Within r2SCAN+D3(BJ), an atomically thin sheet of InGa5Te6 is found to have a valence band maximum below the vacuum level of 5.28 eV.
Within GGA-PBEsol, a sheet of MgCdCl4 (+4% uniaxial strain in its plane, at right angles to a shortest lattice vector) is found to have a valence band maximum below the vacuum level of 7.81 eV.